First-principles data

1. MnP-type RuP: PBE magnetization M 0.00 Bohr magnetons per atom
2. tetragonal HfGeS (space group P4/nmm): r²SCAN+rVV10 magnetization M 0.00 Bohr magnetons per atom
3. hexagonal AlScCO (space group P63mc): HSE06 magnetization M 0.00 Bohr magnetons per atom
4. tetragonal Ta2N3 (space group P-4m2): LDA magnetization M 0.00 Bohr magnetons per atom
5. orthorhombic YNa3Cl6 (space group Fddd): r²SCAN+rVV10 magnetization M 0.00 Bohr magnetons per atom
6. orthorhombic CuScSi (space group Pnma): r²SCAN magnetization M 0.00 Bohr magnetons per atom
7. monoclinic Sn4Sr3Se7 (space group Cm): r²SCAN+rVV10 magnetization M 0.00 Bohr magnetons per atom
8. trigonal ordered WSe0.5S1.5 (space group P-3m1): r²SCAN+rVV10 magnetization M 0.00 Bohr magnetons per atom
9. tetragonal CaCsP (space group P4/nmm): r²SCAN+rVV10 magnetization M 0.00 Bohr magnetons per atom
10. triclinic Pb2Li4RbCl13 (space group P1): r²SCAN+rVV10 magnetization M 0.00 Bohr magnetons per atom
11. orthorhombic YTeS (space group Cmce): r²SCAN magnetization M 0.00 Bohr magnetons per atom
12. trigonal Al2CuNi (space group P-3m1): r²SCAN magnetization M 0.00 Bohr magnetons per atom
13. TlAsTeO6 (space group P312): r²SCAN magnetization M 0.00 Bohr magnetons per atom
14. Cs2Cu5Au12 (space group R-3m): PBE magnetization M 0.00 Bohr magnetons per atom
15. tetragonal Hf3HgTe2 (space group P4/mmm): r²SCAN+rVV10 magnetization M 0.00 Bohr magnetons per atom
16. tetragonal PdKGe (space group P4/nmm): r²SCAN magnetization M 0.00 Bohr magnetons per atom